When Hf2Sn2Se5S3 (space group Cm) is calculated with r2SCAN+D3(BJ), the atomic volume is 25 Å³ per atom.

When La2Rh6BC (space group Fm-3m) (in the Sm2Rh6BC lattice) is calculated with HSE06, the calculated band gap Eg is 0.0 eV.

When TaNb2Se6H3 (space group Cm) is calculated with DSH, the calculated band gap Eg is 2.1 eV.

When WC-type MoN (+2.25% shear deformation between [1-100] and [11-20]) is calculated with MS2, the electronic density of states near the Fermi level (within about 0.2 eV) is 0.548 states/eV per atom and the Fermi velocity averaged over the Fermi surface is 6.347 10⁵ m/s.